Computed values

- BN in F-43m, C on N's site next to Mg on B's site, charge -1, spin 1/2, about C3v symmetry, nucleus: B with 1 C at 1.54 Å and 3 N at 1.57 to 1.58 Å, 1.54 Å from the atom with the most spin, mean of 3 alike: DD-PBE0 on HSE06 geometries isotropic component of the boron-11 hyperfine interaction -22.6 MHz, dipolar hyperfine coupling T of ¹¹B (A∥ = a_iso + 2T) 2.94 MHz, ¹¹B quadrupolar coupling constant C_Q -1.42 MHz, spin density integrated over the atom's Voronoi cell 0.002 electrons